First-principles data

Within harmonic transition-state theory on RPBE//rev-vdW-DF2, the (CH3)2NNH2* → CH3N(CH2)NH2* + H* step on rhodium(111) carrying 2.5 preadsorbed N,N'-dimethylacetamidinate (Me-amd) ligands per nm² (1.57 nm² cell, Me-amd: N,N'-dimethylacetamidinate) (remark: may be too fast, as any rise to the separated fragments isn't counted; the reactant is unbound in this method, so this means little) is found to have a log10 of the forward rate constant in s⁻¹ (200 °C) of 6.6, a log10 of the forward rate constant in s⁻¹ (300 °C) of 7.7 and a log10 of the forward rate constant in s⁻¹ (400 °C) of 8.5. Within harmonic transition-state theory on optB88-vdW//rev-vdW-DF2, the reaction H2O2* → OOH* + H* on Mo(110) precovered with 12.5 CO per nm² (1.12 nm² cell) (remark: the same calculation in rev-vdW-DF2 missed its lab check on clean surfaces' barriers; the barrier may be far too high, as the path may not begin at the reactant's lowest pose; only an estimate, as no saddle converged; may be too fast, as any rise to the separated fragments isn't counted; a reactant or product has no intact minimum) is found to have a log10 of the forward rate constant in s⁻¹ (200 °C) of 8.1, a log10 of the forward rate constant in s⁻¹ (300 °C) of 9.0 and a log10 of the forward rate constant in s⁻¹ (400 °C) of 9.7. HCOOH* → HCOO* + H* on Ir(111) precovered with 1.9 hfac nm⁻² (1.61 nm² cell, hfac: hexafluoroacetylacetonate) was studied in harmonic transition-state theory on optB88-vdW//rev-vdW-DF2 (remark: the same calculation in rev-vdW-DF2 missed its lab check on clean surfaces' barriers), where its log10 of the forward rate constant in s⁻¹ (200 °C) equals 9.2, its log10 of the forward rate constant in s⁻¹ (300 °C) equals 9.8, its log10 of the forward rate constant in s⁻¹ (400 °C) equals 10.3 and its log10 of the backward rate constant in s⁻¹ (300 °C, per site at unit coverages) equals 5.1. the reaction AlCpCl* → AlCl* + (Cp)* on Al/Rh-terminated RhAl(110) was studied in harmonic transition-state theory on optB88-vdW//rev-vdW-DF2 (remark: the same calculation in rev-vdW-DF2 missed its lab check on barriers; an adsorbate's ring lies on the surface, and has nearly left its metal), where its log10 of the forward rate constant in s⁻¹ (200 °C) equals 11.0, its log10 of the forward rate constant in s⁻¹ (300 °C) equals 11.4 and its log10 of the forward rate constant in s⁻¹ (400 °C) equals 11.7. CCHCHCC* → CHCHC* + C2* on the Sc/Si-terminated ScSi(010) surface (lattice parameters c < a < b) was studied in harmonic transition-state theory on rev-vdW-DF2 (remark: this method missed its lab check on barriers), where its log10 of the forward rate constant in s⁻¹ (200 °C) equals 3.1, its log10 of the forward rate constant in s⁻¹ (300 °C) equals 4.9, its log10 of the forward rate constant in s⁻¹ (400 °C) equals 6.1 and its log10 of the backward rate constant in s⁻¹ (300 °C, per site at unit coverages) equals 2.5. CH3OH(ad) → CH2OH(ad) + H(ad) on EtCp/Ru(10-15) (EtCp precoverage 1.8 × 10¹⁴ cm⁻²) (periodic surface cell of 1.69 square nanometres) was studied in harmonic transition-state theory on optB88-vdW//rev-vdW-DF2 (remark: the same calculation in rev-vdW-DF2 missed its lab check on clean surfaces' barriers), where its log10 of the forward rate constant in s⁻¹ (200 °C) equals 7.4, its log10 of the forward rate constant in s⁻¹ (300 °C) equals 8.4, its log10 of the forward rate constant in s⁻¹ (400 °C) equals 9.0 and its log10 of the backward rate constant in s⁻¹ (300 °C, per site at unit coverages) equals 4.6. the reaction Zr(CH3C(CH2)CH3)Cp2Cl* → ZrCp2Cl* + CH3C(CH2)CH3* on Al-terminated D023-ZrAl3(110) was studied in harmonic transition-state theory on optB88-vdW//rev-vdW-DF2 (remark: the same calculation in rev-vdW-DF2 missed its lab check on barriers; no saddle was found on the path), where its log10 of the forward rate constant in s⁻¹ (200 °C) equals 11.7, its log10 of the forward rate constant in s⁻¹ (300 °C) equals 12.1, its log10 of the forward rate constant in s⁻¹ (400 °C) equals 12.4 and its log10 of the backward rate constant in s⁻¹ (300 °C, per site at unit coverages) equals 4.8. the reaction CoCp(CO)2* → Co(cyclo[CCHCHCHCH])(CO)2* + H* on Co/Si-terminated CoSi(100) precovered with 5.1 CH3 per nm² (1.56 nm² cell) was studied in harmonic transition-state theory on r²SCAN+rVV10//rev-vdW-DF2 (remark: the same calculation in rev-vdW-DF2 missed its lab check on clean surfaces' barriers; the slab's lower magnetic state isn't used; may be too fast, as any rise to the separated fragments isn't counted), where its log10 of the forward rate constant in s⁻¹ (200 °C) equals 12.0, its log10 of the forward rate constant in s⁻¹ (300 °C) equals 12.1, its log10 of the forward rate constant in s⁻¹ (400 °C) equals 12.2 and its log10 of the reaction probability per collision from the gas (300 °C, if the layer doesn't block it) equals 0.0. the surface step Si2H6* + Cl* → SiH3SiH2* + HCl* on the Si-terminated (112) surface of tetragonal MoSi2 with 4.8 pre-adsorbed Cl per nm² (periodic surface cell of 1.24 square nanometres) was studied in harmonic transition-state theory on optB88-vdW//rev-vdW-DF2 (remark: the same calculation in rev-vdW-DF2 missed its lab check on clean surfaces' barriers; the surface itself rearranges; the layer rearranges into a higher form than its reference, and a lower one may exist), where its log10 of the forward rate constant in s⁻¹ (200 °C, per site at unit coverages) equals -0.5, its log10 of the forward rate constant in s⁻¹ (300 °C, per site at unit coverages) equals 1.8, its log10 of the forward rate constant in s⁻¹ (400 °C, per site at unit coverages) equals 3.5 and its log10 of the backward rate constant in s⁻¹ (300 °C, per site at unit coverages) equals 6.5. Within harmonic transition-state theory on rev-vdW-DF2, the reaction HfCpCl3* → Hf(cyclo[CCHCHCHCH])Cl3* + H* on Hf/N-terminated HfN(100) (remark: this method missed its lab check on barriers) is found to have a log10 of the forward rate constant in s⁻¹ (200 °C) of 3.4, a log10 of the forward rate constant in s⁻¹ (300 °C) of 5.0, a log10 of the forward rate constant in s⁻¹ (400 °C) of 6.2, a log10 of the backward rate constant in s⁻¹ (300 °C, per site at unit coverages) of -2.6 and a log10 of the reaction probability per collision from the gas (300 °C) of 0.0. Within harmonic transition-state theory on optB88-vdW//rev-vdW-DF2, the reaction PH3* → PH2* + H* on Al-terminated Ni2Al3(10-11) (remark: the same calculation in rev-vdW-DF2 missed its lab check on barriers) is found to have a log10 of the forward rate constant in s⁻¹ (200 °C) of 9.2, a log10 of the forward rate constant in s⁻¹ (300 °C) of 9.7, a log10 of the forward rate constant in s⁻¹ (400 °C) of 10.1, a log10 of the backward rate constant in s⁻¹ (300 °C, per site at unit coverages) of -0.2 and a log10 of the reaction probability per collision from the gas (300 °C) of -0.1. Within harmonic transition-state theory on optB88-vdW//rev-vdW-DF2, adsorbed Si3H8 splitting into adsorbed SiH3SiH2 and SiH3 on Ni/Si-terminated NiSi(111) predosed with 0.6 iPr-dad per nm² (1.54 nm² cell, iPr-dad: 1,4-diisopropyl-1,4-diazabutadiene) (remark: the same calculation in rev-vdW-DF2 missed its lab check on clean surfaces' barriers; an adsorbed state may be short-lived; a lower path, on which other bonds change too, may exist) is found to have a log10 of the forward rate constant in s⁻¹ (200 °C) of 3.1, a log10 of the forward rate constant in s⁻¹ (300 °C) of 4.4 and a log10 of the forward rate constant in s⁻¹ (400 °C) of 5.3.